Computed values

| Crystal | Method | Remark | ρ (Kubo-Greenwood, 300 K) [micro-ohm cm] |
|---|---|---|---|
| melt-quenched amorphous Zr67Cu33 | DFT (r2SCAN) | a learned potential made the glass | 161 |